PBEsol run on titanium nitride (Fm-3m), open step edge running parallel to [11-2] on Ti-terminated (111) terraces, unreconstructed single-layer step, (375) vicinal, 7.4 Å terraces, second-lowest-energy PBEsol edge termination at midway chemical potentials, least-coordinated atom Ti with 2 neighbours, stoichiometric finished: step relaxation energy per period (unrelaxed minus relaxed) = 364 meV, number of extra broken bonds per step period relative to the terraces (2.53 Å cutoff) = 2, unit cell length along the step edge = 5.16 Å, height of the surface step = 2.43 Å